transition-state theory on rev-vdW-DF2//r2SCAN+rVV10 gives the etch step (*Si)2(*SiH)SiH + H2(g) → (*Si)2SiH2 + *SiH2 (H2 breaking the Si-Si dimer bond) on (2×1) Si(100) with H on every dimer atom, one each (1.18 nm² cell) (remark: r2SCAN+rVV10 missed its lab check on barriers) a log10 of the reaction rate per free site (s⁻¹) from the gas at 1 Torr and 25 °C of -36.4, a log10 of the reaction rate per free site (s⁻¹) from the gas at 1 Torr and 250 °C of -18.7 and a log10 of the reaction rate per free site (s⁻¹) from the gas at 1 Torr and 600 °C of -9.3.